Simulation summary

Compound & Symmetry & Functional & Volume [Å³/atom] \\
\hline
Co3Mn & P4/mmm & DFT-PBE & 11.6 \\